1. SnGeSi₃ [R3m, no. 160]: PBEsol volume 23.2 A^3/atom
2. RbPI6 [C2/m]: HSE12 calculated E_gap 0.00 eV
3. ZnAlAsSe [R3m, no. 160]: PET-OMat-S (machine-learned potential) softest optical mode frequency at q = 0 (negative if unstable) 63.17 cm⁻¹, Tr(κL)/3 at 300 K 15.22 W/(m·K), lattice thermal conductivity κ⊥ (normal to c) at 300 K 15.60 W/(m·K), lattice contribution to the c-axis thermal conductivity at 300 K 14.46 W/(m·K), directionally averaged lattice thermal conductivity at 300 K without isotope scattering 15.87 W/(m·K)
4. Ag3Cd2BiO6 [C2/m], -3% biaxial strain in the (010) plane, other dimensions held: mBEEF N(E) within ~0.4 eV of EF 0.175 states/eV per atom, E(ε) − E(0) 25.99 meV per atom, mean in-plane stress σ∥ (positive = tensile) -8.994 GPa
5. scheelite LuNbO4 [I41/a]: HSE06 volume 12.0 A^3/atom
6. Li₂AgBiBr₆ [R3, no. 146], using the Li₂AgBiCl₆ cell parameters: r²SCAN average nearest-neighbor distance 2.578 angstrom, average Br-site bond length (4 nearest neighbors) 2.696 angstrom
7. TiIrCoAl [F4̄3m, no. 216], at p = 8 GPa: WC volume 12.8 A^3/atom
8. Sc4HfTiIn6 [I4/mmm], +2.25% biaxial strain in the (001) plane, other dimensions held: PBEsol softest optical mode frequency at q = 0 (negative if unstable) 63.83 cm⁻¹